amorphous SiO2 with 4.1 OH per nm², GaCl3 adsorbed, 1.45 nm² cell by r2SCAN+rVV10 (remark: one patch of a glass that a learned potential made; the slab has a lower form) → shortest Ga–O distance between the molecule and the surface (Ga in the molecule, O in the surface) 1.99 Å, shortest Cl–H distance between the molecule and the surface (Cl in the molecule, H in the surface) 2.29 Å, max. Δd/d0 of the molecule's Ga-Cl bonds on adsorption 4 %, net Bader charge on the adsorbed molecule -0.07 e